DFT results

formula & space group & case & theory & remark & result \\
\hline
ULi$_{2}$S$_{3}$ & C2/m, monoclinic & V$_\text{Li}^{0}$ defect (site 2 of 3), 36-atom cell & PBEsol & - & mean outward shift of the defect site's first shell of neighbours 0.080 Å; largest shift of a host atom 0.090 Å \\
Zr6V5BiC2 & Cm & close pair & TM & doubtful: the cells may differ in a second way, such as a distortion that only some of them made, so their differences needn't come from the stated change & density of states within about 0.4 eV of the Fermi level 1.044 states/eV per atom \\